compound & case & theory & remark & result \\
\hline
Zr at the Mo/α-Al2O3 coincidence phase boundary, (110) plane of Mo against the Al-terminated (0001) plane of α-Al2O3 & lowest-energy interstitial position, area per solute 0.77 nm², commensurate at 11:4 surface cells, twist angle of 7.1°, in-plane strains of 2.4% and -3.9% in Al2O3 & r2SCAN meta-GGA & not checked against measurements; an idealized interface, with no sites tried inside the Al2O3; the cell's two interfaces act on each other across the thin layer & impurity segregation energy with respect to the substitutional position in bulk Mo (negative = attractive) -1.08 eV \\
Rh(CH3NC(CH3)NCH2)(CO)2* on Rh(111) & - & r2SCAN+rVV10//rev-vdW-DF2 & the same calculation in rev-vdW-DF2 missed its lab check; a bond is so stretched that an adsorbate may be little more than its pieces; a ligand is bound by another atom than usual; the slab's lower magnetic state isn't used & energy of formation from Rh(s), CH4(g), NH3(g), H2O(g) and H2(g) 6.42 eV \\